Q: What does BEEF-vdW give for the (111) surface of Pd3Ag (Pm-3m) (11.3 Å film) (remark: doubtful)?
A: The density of states within about 0.2 eV of the Fermi level is 1.201 states/eV per atom.

Q: What does HSE06 give for a (11-20)-oriented film of BaNiF6 (approximately 11 Å thick, with Cl on the outermost F sites) (remark: doubtful: the run may have ended in a false, metastable or unconverged electronic or spin state)?
A: The density of states within about 0.2 eV of the Fermi level is 0.121 states/eV per atom, the spin polarisation near the Fermi level is 76.83 % and the largest spin moment on one atom is 0.826 μB.